Simulation summary

ordered Mg0.5Cd0.5Se in P-4m2, No. 115 | an optimally tuned hybrid (PBE-based) | tuned short-range Hartree–Fock exchange fraction 37.5 % | spread of the Wannier function used for tuning 2.71 Å²
Hg2Zn2TeSe3 in C2 | an optimally tuned hybrid (PBE-based) | tuned short-range Hartree–Fock exchange fraction 29.5 % | spread of the Wannier function used for tuning 3.87 Å²
kotoite-type Cd3(BO3)2 | an optimally tuned hybrid (PBE-based) | tuned short-range Hartree–Fock exchange fraction 29.9 % | spread of the Wannier function used for tuning 0.90 Å²